Calculated properties

Ti₄Pt₄SiGe₃ (space group P-43m, #215) by PBEsol => formation energy -0.92 eV per atom
Ba₂Mg₃Zr₂Co₂ (space group P2/m, #10) by PBE => formation energy 0.10 eV per atom
alpha-Li₃Sb by MACE-MPA-0+D3(BJ) (machine-learned potential) => formation energy -0.66 eV per atom
TiTaNbC₃ (space group Imm2, #44) by rev-vdW-DF2 (remark: doubtful: it includes the strain energy of another functional's geometry) => formation energy -0.77 eV per atom